Relaxed structures from a DFT study of Ti on Ga's site at the Ga core of the 30° Shockley partial in GaAs (F-43m)

They can include metastable forms and reference structures, such as a clean host or a free molecule. Learned potentials proposed many of the starting structures, and made any amorphous part.

The defect in the dipole's cell (As288Ga287Ti, charge -1, net moment 2 μB), relaxed in r2SCAN:
576
Lattice="21.4436 -19.6645 0.9696 20.3312 19.6645 -0.8532 0 0 16.0337" pbc="T T T"
As 12.493 9.405 -0.364
Ga 28.727 10.225 -0.28
As 17.196 6.131 -0.187
Ga 19.516 6.941 -0.152
Ga 26.46 6.938 -0.198
As 19.489 9.395 -0.166
As 26.429 9.389 -0.205
Ga 14.828 10.214 -0.238
Ga 21.806 10.209 -0.157
As 14.852 12.675 -0.213
As 21.917 2.851 -0.072
Ga 17.26 3.679 -0.122
Ga 24.221 3.671 -0.093
As 24.154 6.123 -0.149
As 21.806 12.663 -0.124
Ga 17.182 13.489 -0.138
Ga 24.118 13.48 -0.147
As 17.24 15.946 -0.058
As 24.139 15.933 -0.073
Ga 15.213 0.408 0.04
Ga 22.034 0.399 0.044
Ga 19.569 16.78 -0.025
As 12.966 -0.46 0.11
Ga 26.86 -2.859 0.237
Ga 12.989 -2.92 0.277
As 31.635 -3.583 0.394
Ga 10.735 -6.305 0.47
Ga 31.621 -6.068 0.492
As 10.758 -3.897 0.474
As 8.396 -7.007 0.602
Ga 6.105 -2.9 0.729
Ga 33.986 -2.792 0.848
As 6.141 -0.428 0.89
Ga 3.902 0.44 0.975
As 41.185 -0.419 1.096
Ga 38.896 0.419 1.139
As 4.221 2.885 1.208
As 34.071 -0.343 1.348
Ga 6.587 3.68 1.28
As 6.638 6.142 1.374
Ga 34.488 3.77 1.531
As 34.524 6.206 1.553
Ga 8.983 6.93 1.553
Ga 11.328 10.255 1.613
As 11.428 2.807 1.675
As 32.193 2.987 1.706
As 13.69 6.128 1.716
Ga 29.913 6.995 1.68
As 29.895 9.433 1.7
As 9.584 -0.626 1.774
Ga 13.745 3.669 1.792
As 27.625 6.133 1.798
Ga 16.017 6.944 1.801
As 16.001 9.401 1.779
As 22.964 9.391 1.843
Ga 18.326 10.214 1.835
Ga 25.275 10.205 1.808
As 25.267 12.655 1.838
As 18.438 2.856 1.905
As 25.384 2.856 1.916
Ga 20.748 3.671 1.919
Ga 27.682 3.677 1.862
As 20.683 6.124 1.86
Ga 22.995 6.938 1.855
As 18.339 12.671 1.868
Ga 20.659 13.49 1.89
As 30.011 -0.412 1.98
Ga 11.773 0.389 2.046
Ga 25.52 0.403 2.014
As 20.704 15.945 1.969
Ga 23.022 16.776 1.957
As 16.299 -0.418 2.091
As 23.221 -0.42 2.05
Ga 18.588 0.407 2.057
As 18.729 -16.785 2.215
Ga 21.042 -15.956 2.179
As 21.044 -3.684 2.19
Ga 16.414 -2.871 2.208
Ga 23.355 -2.87 2.192
As 21.107 -13.5 2.254
Ga 16.501 -12.663 2.318
Ga 23.427 -12.683 2.265
As 16.504 -10.214 2.339
As 23.45 -10.226 2.291
Ga 18.813 -9.402 2.293
Ga 25.775 -9.414 2.336
As 18.791 -6.951 2.274
As 25.765 -6.957 2.307
Ga 14.162 -6.161 2.345
Ga 21.102 -6.137 2.257
As 14.125 -3.71 2.292
As 28.047 -3.681 2.286
Ga 30.367 -2.822 2.324
Ga 28.09 -6.137 2.378
Ga 9.565 -3.014 2.41
As 30.449 -10.257 2.481
Ga 11.882 -9.448 2.465
As 11.872 -7.012 2.487
As 32.791 -6.932 2.532
Ga 32.114 0.652 2.457
Ga 7.241 -6.197 2.622
Ga 35.133 -6.143 2.746
As 7.255 -3.754 2.679
As 35.186 -3.681 2.827
Ga 7.498 0.402 2.781
Ga 37.542 -2.883 2.927
As 2.808 -0.423 2.971
Ga 0.529 0.422 3.026
As 37.768 -0.429 3.137
Ga 35.485 0.377 3.265
As 7.803 2.823 3.271
As 35.615 2.865 3.48
Ga 10.179 3.589 3.607
As 10.165 6.075 3.587
Ga 33.377 7.004 3.577
As 12.495 9.407 3.644
Ga 31.085 3.853 3.712
As 31.05 6.267 3.694
Ga 12.494 6.931 3.694
Ga 28.74 10.229 3.725
As 14.935 2.853 3.838
As 17.195 6.126 3.821
Ga 26.467 6.95 3.807
As 19.493 9.395 3.84
As 26.435 9.4 3.803
Ga 14.827 10.222 3.769
As 14.846 12.687 3.794
As 21.918 2.854 3.935
As 28.841 2.863 3.858
Ga 17.255 3.671 3.889
Ga 24.221 3.671 3.915
As 24.162 6.125 3.858
Ga 19.514 6.94 3.856
Ga 21.81 10.213 3.851
As 21.819 12.669 3.881
Ga 17.179 13.491 3.874
Ga 24.134 13.49 3.859
As 24.18 15.947 3.927
Ga 22.059 0.403 4.045
Ga 28.894 0.382 4.005
As 17.233 15.948 3.963
Ga 19.564 16.777 3.99
As 12.789 -0.439 4.133
As 19.765 -0.416 4.064
As 26.614 -0.423 4.07
Ga 15.089 0.406 4.061
As 22.184 -16.782 4.175
Ga 17.578 -15.96 4.238
Ga 24.516 -15.955 4.19
As 17.576 -3.687 4.215
As 24.528 -3.693 4.221
Ga 19.876 -2.867 4.183
As 17.641 -13.501 4.304
As 24.586 -13.498 4.271
Ga 19.951 -12.682 4.267
Ga 26.92 -12.689 4.338
As 19.966 -10.225 4.294
Ga 22.283 -9.41 4.292
As 15.327 -6.958 4.342
As 22.265 -6.956 4.271
Ga 17.63 -6.138 4.279
Ga 24.585 -6.145 4.296
Ga 12.946 -2.89 4.282
Ga 26.845 -2.868 4.255
As 13.048 -10.229 4.449
As 26.952 -10.226 4.353
Ga 15.349 -9.405 4.355
As 29.297 -6.934 4.408
As 31.655 -3.581 4.4
Ga 29.286 -9.409 4.459
Ga 10.688 -6.156 4.477
Ga 31.627 -6.066 4.498
As 10.655 -3.695 4.479
As 8.392 -6.991 4.61
Ga 6.168 -2.895 4.731
Ga 34.036 -2.839 4.842
As 6.378 -0.432 4.83
Ga 4.068 0.413 4.933
Ga 32.229 0.664 4.92
As 41.15 -0.423 5.127
Ga 38.862 0.416 5.191
As 4.249 2.871 5.206
As 34.359 -0.425 5.288
Ga 6.606 3.665 5.275
As 6.649 6.131 5.369
Ga 34.512 3.761 5.503
As 34.535 6.2 5.555
Ga 8.99 6.923 5.557
Ga 11.328 10.253 5.621
As 11.4 2.8 5.691
As 32.227 2.991 5.669
As 13.684 6.118 5.727
Ga 29.903 7.013 5.723
As 29.89 9.449 5.724
Ga 13.726 3.655 5.806
Ga 27.671 3.686 5.842
As 27.618 6.142 5.809
Ga 16.013 6.937 5.807
As 16.002 9.395 5.781
Ga 18.328 10.21 5.84
Ga 25.273 10.204 5.818
As 18.438 2.857 5.914
As 25.375 2.857 5.928
Ga 20.748 3.671 5.928
As 20.684 6.124 5.868
Ga 22.996 6.937 5.861
As 22.964 9.39 5.851
As 18.346 12.666 5.871
As 25.264 12.653 5.851
Ga 20.667 13.489 5.894
As 30.223 -0.354 5.975
Ga 18.586 0.407 6.043
As 20.723 15.944 5.969
Ga 23.042 16.782 5.953
As 16.295 -0.417 6.062
As 23.19 -0.422 6.08
Ga 11.598 0.374 6.128
Ga 25.477 0.404 6.06
As 18.718 -16.786 6.225
Ga 21.035 -15.956 6.19
As 21.037 -3.686 6.204
Ga 16.401 -2.868 6.206
Ga 23.347 -2.873 6.205
As 21.104 -13.5 6.264
Ga 16.506 -12.661 6.323
Ga 23.425 -12.679 6.275
As 23.451 -10.222 6.299
Ga 18.812 -9.402 6.303
Ga 25.778 -9.409 6.345
As 18.787 -6.95 6.287
As 25.775 -6.95 6.315
Ga 14.156 -6.149 6.345
Ga 21.098 -6.138 6.269
As 14.11 -3.699 6.285
As 28.072 -3.662 6.29
Ga 30.397 -2.788 6.323
As 16.504 -10.213 6.35
As 11.862 -6.991 6.449
Ga 28.103 -6.124 6.384
As 30.451 -10.262 6.488
Ga 11.876 -9.428 6.454
As 32.789 -6.934 6.542
Ga 7.235 -6.195 6.64
Ga 9.533 -2.966 6.566
As 7.239 -3.759 6.718
Ga 35.13 -6.15 6.767
As 35.176 -3.691 6.86
Ga 37.527 -2.877 6.947
As 2.877 -0.417 6.922
Ga 7.407 0.408 6.933
As 9.576 -0.6 7.035
Ga 0.59 0.419 6.991
As 37.705 -0.417 7.191
Ga 35.415 0.451 7.324
As 7.768 2.839 7.297
As 35.604 2.905 7.494
Ga 10.155 3.584 7.623
As 10.159 6.071 7.599
Ga 33.373 6.999 7.578
Ga 31.083 3.74 7.7
As 31.07 6.189 7.693
Ga 12.488 6.928 7.702
As 12.495 9.402 7.651
Ga 28.726 10.238 7.74
As 14.941 2.847 7.846
As 17.195 6.131 7.829
Ga 26.459 6.942 7.821
As 19.491 9.395 7.85
As 26.429 9.393 7.814
Ga 14.831 10.206 7.774
As 14.86 12.664 7.795
Ga 28.995 0.442 7.94
As 21.914 2.853 7.948
As 28.814 2.887 7.856
Ga 17.252 3.677 7.896
Ga 24.219 3.673 7.927
As 24.153 6.125 7.87
Ga 19.515 6.941 7.864
Ga 21.808 10.211 7.859
As 21.812 12.666 7.892
Ga 17.19 13.485 7.876
Ga 24.124 13.488 7.869
As 24.158 15.941 7.942
As 26.697 -0.41 8.046
As 17.255 15.94 7.957
Ga 19.587 16.776 7.991
As 12.9 -0.433 8.113
As 19.724 -0.415 8.081
Ga 15.16 0.399 8.064
Ga 22.024 0.4 8.066
As 22.197 -16.784 8.174
Ga 24.529 -15.96 8.187
As 17.557 -3.682 8.224
As 24.539 -3.685 8.226
Ga 19.861 -2.866 8.193
Ga 17.584 -15.957 8.252
As 17.641 -13.499 8.313
As 24.591 -13.502 8.271
Ga 19.952 -12.681 8.277
Ga 26.927 -12.701 8.338
As 19.97 -10.225 8.301
Ga 22.286 -9.409 8.3
As 15.311 -6.954 8.35
As 22.271 -6.954 8.278
Ga 17.616 -6.135 8.288
Ga 24.591 -6.14 8.301
Ga 12.951 -2.888 8.293
Ga 26.857 -2.859 8.254
As 26.953 -10.234 8.358
Ga 15.338 -9.404 8.362
As 29.293 -6.94 8.416
As 31.641 -3.591 8.409
As 13.03 -10.218 8.453
Ga 29.285 -9.415 8.465
Ga 10.726 -6.251 8.493
Ga 31.622 -6.073 8.508
As 10.717 -3.845 8.496
As 8.396 -6.995 8.621
Ga 6.127 -2.873 8.748
Ga 34.001 -2.817 8.858
As 6.213 -0.408 8.915
Ga 3.96 0.425 8.979
As 41.227 -0.425 9.109
Ga 38.943 0.412 9.161
As 4.227 2.877 9.223
As 34.155 -0.371 9.265
Ga 6.589 3.673 9.292
As 6.641 6.136 9.388
Ga 34.497 3.749 9.54
As 34.53 6.191 9.56
Ga 8.986 6.922 9.567
Ga 11.328 10.246 9.629
As 11.416 2.796 9.697
As 32.196 2.999 9.712
As 13.687 6.124 9.734
Ga 29.911 7.001 9.705
As 29.893 9.439 9.72
Ga 13.728 3.663 9.808
As 27.624 6.137 9.817
Ga 16.013 6.941 9.818
As 16 9.399 9.797
Ga 25.271 10.206 9.826
As 9.514 -0.608 9.949
As 18.43 2.856 9.923
As 25.385 2.857 9.936
Ga 20.742 3.671 9.938
Ga 27.683 3.682 9.882
As 20.679 6.123 9.878
Ga 22.991 6.938 9.873
As 22.962 9.39 9.861
Ga 18.326 10.211 9.851
As 18.342 12.667 9.884
As 25.265 12.655 9.857
Ga 20.663 13.488 9.907
As 30.052 -0.409 9.995
Ga 25.521 0.404 10.037
As 20.715 15.944 9.988
Ga 23.034 16.778 9.972
As 16.268 -0.415 10.115
As 23.221 -0.419 10.068
Ga 11.697 0.367 10.093
Ga 18.564 0.406 10.078
As 18.735 -16.79 10.228
Ga 21.047 -15.959 10.193
As 21.042 -3.685 10.204
Ga 16.396 -2.866 10.227
Ga 23.354 -2.87 10.208
As 21.109 -13.503 10.269
Ga 16.502 -12.667 10.333
Ga 23.43 -12.686 10.279
As 23.451 -10.229 10.306
Ga 18.812 -9.403 10.308
Ga 25.776 -9.417 10.349
As 18.789 -6.952 10.288
As 25.767 -6.959 10.322
Ga 21.101 -6.137 10.273
As 14.102 -3.693 10.306
As 28.048 -3.682 10.299
Ga 30.369 -2.829 10.335
As 16.504 -10.218 10.352
Ga 14.151 -6.145 10.364
Ga 28.092 -6.139 10.392
Ga 32.186 0.654 10.391
As 30.449 -10.264 10.497
Ga 11.876 -9.429 10.484
As 11.859 -6.989 10.508
As 32.792 -6.943 10.546
Ga 9.547 -2.958 10.477
Ga 7.236 -6.191 10.642
As 7.251 -3.754 10.705
Ga 35.139 -6.173 10.754
As 35.2 -3.723 10.822
Ga 37.55 -2.895 10.939
Ga 7.528 0.397 10.905
As 2.848 -0.422 10.983
Ga 0.568 0.42 11.037
As 37.803 -0.442 11.143
Ga 35.522 0.359 11.201
As 7.782 2.836 11.303
As 35.62 2.846 11.492
Ga 10.158 3.583 11.618
As 10.163 6.071 11.608
Ga 33.383 6.996 11.583
Ga 31.097 3.841 11.735
As 31.056 6.257 11.71
Ga 12.49 6.928 11.711
As 12.494 9.404 11.663
Ga 28.738 10.227 11.745
As 17.189 6.124 11.839
Ga 26.465 6.95 11.826
As 26.433 9.4 11.82
Ga 14.826 10.219 11.789
As 14.844 12.682 11.817
As 14.925 2.848 11.855
As 28.849 2.863 11.874
Ga 17.247 3.669 11.907
Ga 24.22 3.672 11.932
As 24.16 6.125 11.875
Ga 19.51 6.938 11.875
As 19.489 9.393 11.859
Ga 21.806 10.211 11.869
As 21.815 12.667 11.902
Ga 17.179 13.485 11.89
Ga 24.13 13.489 11.877
Ga 28.926 0.383 12.019
As 21.918 2.854 11.951
As 17.236 15.94 11.976
As 24.174 15.946 11.953
Ga 19.565 16.776 12.003
As 19.764 -0.417 12.073
As 26.638 -0.421 12.082
Ga 15.063 0.4 12.101
Ga 22.057 0.402 12.059
As 22.187 -16.783 12.191
Ga 24.518 -15.957 12.202
As 17.575 -3.689 12.226
As 24.532 -3.692 12.235
Ga 19.875 -2.868 12.197
As 12.751 -0.437 12.194
Ga 17.582 -15.969 12.254
As 17.642 -13.508 12.318
As 24.587 -13.5 12.286
Ga 19.953 -12.685 12.282
Ga 26.92 -12.692 12.349
As 19.967 -10.227 12.308
Ga 22.284 -9.411 12.306
As 22.267 -6.956 12.286
Ga 17.63 -6.139 12.293
Ga 24.587 -6.145 12.311
Ga 12.937 -2.884 12.312
Ga 26.849 -2.867 12.27
As 26.949 -10.229 12.368
Ga 15.349 -9.406 12.366
As 15.327 -6.959 12.35
As 29.291 -6.945 12.423
As 31.636 -3.611 12.408
As 13.05 -10.235 12.455
Ga 29.283 -9.417 12.474
Ga 10.683 -6.152 12.515
Ga 31.62 -6.088 12.513
As 10.646 -3.69 12.529
As 8.389 -6.994 12.628
Ga 6.162 -2.901 12.751
Ga 34.016 -2.908 12.807
As 6.348 -0.437 12.899
Ga 32.292 0.635 12.892
Ga 4.05 0.416 12.982
As 41.171 -0.424 13.128
As 34.425 -0.532 13.199
Ga 38.889 0.413 13.198
As 4.242 2.875 13.227
Ga 6.593 3.682 13.291
As 6.643 6.143 13.392
Ga 34.532 3.754 13.534
As 34.541 6.197 13.561
Ga 8.986 6.927 13.573
Ga 11.326 10.253 13.639
As 11.381 2.781 13.72
As 32.251 2.961 13.682
As 13.676 6.109 13.746
Ga 29.907 7.003 13.739
As 29.893 9.438 13.739
Ga 13.718 3.643 13.823
As 27.62 6.139 13.824
Ga 16.007 6.933 13.827
As 15.996 9.393 13.803
Ga 25.271 10.2 13.835
As 18.44 2.856 13.929
As 25.378 2.855 13.942
Ga 20.749 3.671 13.944
Ga 27.674 3.684 13.857
As 20.683 6.123 13.885
Ga 22.994 6.936 13.878
As 22.961 9.388 13.869
Ga 18.323 10.207 13.859
As 25.26 12.648 13.87
As 18.34 12.664 13.891
Ga 20.66 13.488 13.912
As 30.265 -0.354 13.982
As 20.71 15.944 13.99
Ga 23.027 16.78 13.973
As 16.314 -0.423 14.072
As 23.197 -0.423 14.089
Ga 18.599 0.406 14.056
Ga 25.485 0.402 14.068
As 18.717 -16.784 14.249
Ga 21.032 -15.954 14.206
As 21.041 -3.687 14.216
Ga 16.413 -2.875 14.223
Ga 23.351 -2.873 14.219
As 21.106 -13.498 14.279
Ga 16.509 -12.66 14.335
Ga 23.426 -12.678 14.289
As 23.452 -10.221 14.315
Ga 18.815 -9.402 14.317
As 18.79 -6.951 14.3
As 25.775 -6.949 14.331
Ga 21.101 -6.138 14.283
As 14.124 -3.712 14.294
As 28.074 -3.661 14.305
Ga 30.401 -2.79 14.335
Ga 11.62 0.372 14.251
As 16.507 -10.213 14.361
Ga 25.779 -9.408 14.36
Ga 14.165 -6.162 14.361
Ga 28.104 -6.124 14.4
As 30.449 -10.261 14.506
Ga 11.882 -9.45 14.466
As 11.873 -7.015 14.461
As 32.787 -6.936 14.56
Ga 9.529 -3.011 14.636
Ga 7.233 -6.211 14.656
As 7.228 -3.773 14.74
Ga 35.126 -6.142 14.788
As 35.164 -3.682 14.872
Ga 37.527 -2.874 14.954
As 2.842 -0.417 14.953
Ga 0.561 0.422 15.017
Ga 7.34 0.426 14.99
As 37.69 -0.411 15.165
As 9.515 -0.617 15.261
Ti 35.306 0.404 15.333
As 7.756 2.849 15.315
As 35.621 2.922 15.539
Ga 10.149 3.596 15.642
As 10.154 6.079 15.618
Ga 33.378 6.988 15.588
Ga 31.094 3.717 15.718
As 31.076 6.172 15.704
Ga 12.487 6.93 15.721
Ga 29.003 0.44 15.941
As 14.949 2.849 15.861
As 28.817 2.883 15.868
As 19.738 -0.417 16.092
As 26.702 -0.41 16.054
As 22.189 -16.782 16.193
Ga 24.52 -15.955 16.205
As 17.568 -3.689 16.239
As 24.541 -3.684 16.242
Ga 19.87 -2.868 16.208
Ga 17.587 -15.928 16.279
As 17.649 -13.478 16.33
As 24.587 -13.498 16.29
Ga 19.96 -12.67 16.293
As 19.974 -10.217 16.318
Ga 22.289 -9.404 16.317
As 22.273 -6.95 16.295
Ga 17.624 -6.141 16.304
Ga 24.593 -6.138 16.319
Ga 26.922 -12.693 16.358
As 26.951 -10.229 16.378
Ga 15.342 -9.413 16.377
As 15.32 -6.963 16.364
As 29.292 -6.935 16.434
As 13.035 -10.231 16.466
Ga 29.284 -9.41 16.482
